We ran r2SCAN with HSE06 band edges on Li on Be's site in CdBe2Se3 (Fdd2) (site 8a at 0 0 0.5, in the growth that favours it most) (remark: further charges may be stable) and found that its energy of defect formation with the Fermi level at the gap centre is -0.71 eV. We ran hybrid DFT (HSE06) on Mg on Ga's site in zinc-blende GaP (F-43m) (remark: shallow levels aren't counted) and found that its energetically favoured charge state throughout the gap is -1 e. We ran DFT (r2SCAN) on a dilute Rh solute in Ti5Al2C3 (R-3m) (remark: it replaces Al) and found that its solution energy at the solubility limit is 1.55 eV and its volume change is -3.3 Å³ per solute atom. When interstitial Zn in ZnS (P3m1) is calculated with r2SCAN with HSE06 band edges (remark: further charges may be stable), the ε(2+/+) − Ev is 2.27 eV, the Ec − ε(2+/+) is 1.11 eV, the ε(+/0) − Ev is 2.36 eV and the Ec − ε(+/0) is 1.02 eV. We ran DD-RSH-CAM on Cd-site In in magnesium cadmium oxide (MgCd₃O₄) (#215) and found that its ε(+/0) − Ev is 2.74 eV and its Ec − ε(+/0) is 0.03 eV. We ran r2SCAN with HSE06 band edges on Si-site P in Cu₂HgSiSe₄ (#31) and found that its ε(+/0) − Ev is 1.02 eV and its Ec − ε(+/0) is 0.02 eV. When a Tm(SeO₃)Cl(001) slab (#62) (top layer Cl, then O, from the bulk band edges) is calculated with hybrid DFT (HSE06) (remark: 4f levels left out), the electron affinity χ is 2.5 eV. We ran r2SCAN with HSE06 band edges on Si-site As in BeZnSi₂P₄ (#82) (2d position, fractional coordinates 0, 0.5, 0.75, optimal growth conditions for forming this defect) and found that its energy of defect formation with the Fermi level at the gap centre is 0.93 eV. When Hf on Al's site next to Zr on Al's site in α-Al2O3 (R-3c) is calculated with hybrid DFT (HSE06) (remark: some electrons of Hf_Al–Zr_Al(-3) may be the host's own), the net spin moment at charge -3 is 1 μ_B. We ran DFT (r2SCAN) on the (201) surface of MnNi6Ge (P4/mmm) (ending in MnNi6Ge over MnNi6Ge) and found that its work function φ is 4.7 eV. We ran hybrid DFT (HSE06) on indium telluride (In₂Te₅) (#9) and found that its calculated Eg (monolayer) is 1.79 eV. We ran r2SCAN+rVV10 with HSE06 band edges on antisite S on the Sb sublattice in CdAlSbS (#160) (at the chemical potential limit most favorable to the defect) and found that its energy of defect formation with the Fermi level at the gap centre is 0.61 eV. We ran r2SCAN with HSE06 band edges on a Si monovacancy in chalcopyrite ZnSiP₂ (#122) (remark: further charges may be stable) and found that its emission bandwidth at 300 K for electron capture by a center of charge +1 is 0.38 eV. When ZnSeO₃ (#12) is calculated with r2SCAN+rVV10, the monolayer electron affinity is 1.43 eV, the monolayer thickness excluding van der Waals radii is 3.80 Å, the interlayer spacing in the crystal is 6.34 Å and the d_min (interlayer, atom to atom) is 3.40 Å. We ran DFT (r2SCAN) on the (011) face of barium bismuth oxide (BaBi₂O₆) (#70) (top layer O, then O and Bi, from the bulk band edges) and found that its electron affinity χ is 5.7 eV. When a Ge₄Te₃Se(010) slab (#13) (top layer Te, then Se) is calculated with r2SCAN+rVV10, the surface relaxation Δz of the outer Te atoms (relative to the slab center, outward positive) is 0.14 Å. When interstitial Si in 24R-SiC (R3m) is calculated with r2SCAN with HSE06 band edges (remark: further charges may be stable), the N_unpaired (q = +4) is 0.00, the N_unpaired (q = +2) is 0.00 and the N_unpaired (q = +1) is 1. When interstitial Li in Li8N2Te (I41md) is calculated with r2SCAN with HSE06 band edges, the N_unpaired (q = +1) is 0.00 and the N_unpaired (q = 0) is 1. When a zircon ThGeO₄(100) slab (top layer O, then ThGeO₂, from the bulk band edges) is calculated with hybrid DFT (HSE06), the valence band maximum below the vacuum level is 8.3 eV. When interstitial Cd diffusion in Cd₄Te₃Se (#215) (ion charge: 2, path: the easiest) is calculated with HSE06 on a learned potential's paths, the activation barrier for hopping is 0.56 eV. We ran DFT (r2SCAN) on the (11-20) surface of CaSiTeO6 (P312) (ending in O over O and O, from the bulk band edges) and found that its valence band maximum below the vacuum level is 8.3 eV. We ran RPA+ on HSE06's orbitals on Ag migration by the interstitial mechanism in BN (zinc-blende, charge 0, unpaired electrons: 1) (remark: The program warned of lost_moment; this method missed its lab check) and found that its migration energy barrier for 3D percolation is 2.78 eV. We ran DFT (r2SCAN) on Zn in dilute solid solution in iridium palladium boride (IrPdB) (#43) (remark: it replaces Pd) and found that its solution energy at the solubility limit is -0.07 eV and its volume change is -0.4 Å³ per solute atom. We ran hybrid DFT (HSE06) on an Ag₂SiO₃(010) slab (#19) (top layer Ag, then O and AgSi, from the bulk band edges) and found that its electron affinity χ is 4.8 eV.